First-principles data

When a 2D form of epsilon-gallium monotelluride in P-6m2 (2 ML) is calculated with rev-vdW-DF2 (remark: doubtful), the valence band maximum below the vacuum level is 5.1 eV. As measured, GaTe (C2/m) has an ionisation energy of 4.95 eV.

We ran DFT (PBE) on silicon(IV) oxide(110) surface in I-4 (t_film = 12.5 Å) and found that its valence band maximum below the vacuum level is 8.1 eV. In experiments on SiO2 (amorphous), the ionisation energy is 9.4 eV.

When MgSnCS(11-20) surface in R3m (t_film = 5.7 Å) is calculated with HSE06 hybrid DFT, the valence band maximum below the vacuum level is 3.8 eV.

When a 2D form of ordered W0.5Mo0.5O3 in Pm (2 ML) is calculated with rVV10 (remark: doubtful), the valence band maximum below the vacuum level is 8.9 eV.